formula	case	theory	remark	Cl-Ga bond distance [Å]	r(Cl_ads–Si_surf) [Å]	height above the topmost non-hydrogen atom of the adsorbate-free surface [Å]
adsorbate-free CoSi2(111) cut to expose an intact Si-Co-Si sandwich layer	Cl atom (in Cl2Ga; bonded to Ga, and to Si of the surface) of reacted GaCl3 (split into Cl2Ga (on Co and Si) and Cl (on Co and Si)), areal coverage of 0.91 per square nanometer	r2SCAN+rVV10	other products may be lower	2.54	2.23	2.2